Computed values

DFT-r2SCAN predicts that Zr4AlC3 [#194] has a bulk modulus B of 163 GPa.
DFT-r2SCAN gives Mn4AlB4(121) surface [#71] a workfunction of 4.79 eV.
r2SCAN+rVV10 predicts that W3SeF16 [#2] has a calculated Eg (direct) of 1.81 eV.
r2SCAN+rVV10 gives Sr2TiGeO6 [#123] an elastic shear modulus of 132 GPa and a Young's modulus of 323 GPa.
r2SCANh gives Ti15WO32 [#69] a mass per unit volume of 4.71 g/cm^3 and a signed distance to the hull of all other phases (positive above) of 24 meV atom⁻¹.
HSE06 with spin-orbit coupling where it matters, over all directions gives PbSb2O6-type SrSb2O6 [P-31m] a me* of 0.42 m_0.
DFT-r2SCAN predicts that KPt [#221] has a mass per unit volume of 7.99 g/cm^3, a signed distance to the hull of all other phases (positive above) of 832 meV atom⁻¹, a cohesion energy of 2.69 eV per atom and a density of states at the Fermi level of 0.47 per eV per atom.
RPBE predicts that Al8Si(301) surface [#139] has an E_ads(N) from RPBE of -0.94 eV.
DFT-r2SCAN predicts that Ta4Ni3IrPt4(10-1) surface [#6] (spin-unpolarized) has a surface energy γ of 2.53 J/m².
DFT-r2SCAN predicts that V5Mn4Fe [#166] has a mass per unit volume of 6.62 g/cm^3, a signed distance to the hull of all other phases (positive above) of 3 meV atom⁻¹, a cohesion energy of 4.29 eV per atom and a density of states at the Fermi level of 0.61 per eV per atom.
DFT-HSE06 gives NaSrCaHf2TaO9 [#62] a calculated energy gap of 5.21 eV.
DFT-r2SCAN predicts that Heusler Rh2MnGe(110) surface [#225] has a workfunction of 4.68 eV.
r2SCAN+rVV10 predicts that Na2Ga4Th4N5 [#164] has a heat of formation of -1.01 eV per atom.
DD-r2SCANH with spin-orbit coupling predicts that AlGeTe [#164] has a calculated energy gap of 1.37 eV.
the study of doping limits (r2SCAN, against HSE06's band edges) gives LiThPtIn [F-43m] a p-type dopability limit above the valence band edge of -0.22 eV and an n-type doping limit below the CBM of 0.64 eV.
the study of doping limits (r2SCAN, against HSE06's band edges) predicts that BeGaSiN3 [#4] has a p-type dopability limit above the valence band edge of 1.99 eV and an n-type doping limit below the CBM of 2.25 eV.